First-principles data

crystal & symmetry & theory & result \\
\hline
SnPd$_{6}$Ti & P4/mmm & r2SCAN & Ti 3d partial density of states at the Fermi level per eV per Ti atom 0.43; Pd 4d partial density of states at the Fermi level per eV per Pd atom 0.11; Sn 5s partial density of states at the Fermi level per eV per Sn atom 0.019; Sn 5p partial density of states at the Fermi level per eV per Sn atom 0.36 \\
Rh$_{3}$YAs & I4mm & r2SCAN & shear modulus 54.5 GPa; elastic modulus (E) 147 GPa; Poisson's ratio (μ) 0.35; crystal density 9.11 g/cm3; incompressibility K 167 GPa; universal elastic anisotropy index 0.37 \\
Pt$_{2}$Er & Fd$\bar{3}$m & r2SCAN & absorption cross section per unit volume of a small sphere in water from 400 to 700 nm 9.7 μm²/μm³; absorption cross section per unit volume of a small sphere in water from 700 to 1350 nm 5.7 μm²/μm³ \\
GaIn$_{8}$Pt$_{3}$ & Pm$\bar{3}$m & r2SCAN & ε″ (interband, 0.5 eV) 119; ε″ (interband, 0.75 eV) 58; ε″ (interband, 1 eV) 31; ε″ (interband, 1.25 eV) 20; ε″ (interband, 1.5 eV) 17; ε″ (interband, 2 eV) 21 \\
maricite sodium manganese phosphate & - & r2SCAN+U & first-order pressure coefficient of the electronic gap 12.7 meV/GPa; calculated V(dE_g/dV) -1.19 eV; calculated volume deformation potential of the minimum direct band gap -1.07 eV; logarithmic derivative of the magnetic moment with respect to volume 0.06; incompressibility K 93.5 GPa \\
ordered Mg$_{1.5}$Zn$_{0.5}$Ag & P4/mmm & r2SCAN & ρ × λ (worst axis) 11.8 ×10⁻¹⁶ Ω m² \\
Ba$_{2}$AlNbO$_{6}$ (barium aluminum niobate) & Fm$\bar{3}$m & r2SCAN & formation energy -3.23 eV/atom \\
ScBaTe$_{3}$ & C2/m & r2SCAN+rVV10 & electric field gradient V$_{zz}$ at Ba 9.18 ×10²¹ V/m²; EFG asymmetry parameter η at the Ba site 0.80; magnitude of the Ba quadrupole coupling constant 52.4 MHz; frequency of the uppermost Ba NQR line 28.8 MHz; electric field gradient V$_{zz}$ at Sc 2.65 ×10²¹ V/m²; EFG asymmetry parameter η at the Sc site 0.48 \\
La8Ga2Al & C2/m & r2SCAN & CIE 1976 lightness 85; a* -1; b* (CIELAB color) 0.00; chroma (C*$_{ab}$) 1 \\
Sn$_{2}$RuTh$_{6}$ & P$\bar{6}$2m & r2SCAN & CIE 1976 lightness 83; a* 2; b* (CIELAB color) 4; chroma (C*$_{ab}$) 5 \\
La2Pt5Ge & Cm & r2SCAN & absorption cross section per unit volume of a small sphere in water from 400 to 700 nm 16 μm²/μm³; absorption cross section per unit volume of a small sphere in water from 700 to 1350 nm 5.8 μm²/μm³ \\
MgFeAl4 & Pmma & r2SCAN & mean Fe spin moment together with the spin it induces in its surroundings 0.94 Bohr magnetons \\
ZnAu$_{2}$La$_{3}$ & Cmmm & r2SCAN & atomic volume 26.8 Å^3/atom \\
MgHgBr4 & R-3m & r2SCAN+rVV10 & average volume of magnesium atoms by Bader partitioning 6.0 Å³; average volume of mercury atoms by Bader partitioning 20.3 Å³; average volume of bromine atoms by Bader partitioning 35.4 Å³ \\
Ti2Nb2Co & I4/mmm & r2SCAN & average Bader charge of Ti 1.06 e; average Bader charge of Nb -0.37 e; average Bader charge of Co -1.38 e \\
C$_{10}$H$_{6}$N$_{2}$O$_{4}$Se$_{2}$ & P2$_{1}$/c & r2SCAN with spin–orbit coupling & valence-band spin splitting 0.00 meV; valence-band spin-splitting coefficient α 0.00 eV Å; conduction band spin-splitting energy 0.00 meV; spin-splitting parameter α of the conduction band 0.00 eV Å \\